First-principles data

r²SCAN run on Al5As3S3 (space group Cm, monoclinic), temperature: 300, grain: 20 finished: κL,c(300 K) from DFT (r2SCAN) + phonon BTE = 22.27 W/(m·K)
r²SCAN run on CuCdAlTe3 (space group C2221), temperature: 300 finished: κL,c(300 K) from DFT (r2SCAN) + phonon BTE = 5.00 W/(m·K)
r²SCAN run on ScGaO3 (space group C2/m), temperature: 300 finished: κL,c(300 K) from DFT (r2SCAN) + phonon BTE = 18.32 W/(m·K)
r²SCAN run on Cu2CdSiSeS3 (space group Pmn21, orthorhombic), temperature: 300 finished: κL,c(300 K) from DFT (r2SCAN) + phonon BTE = 3.83 W/(m·K)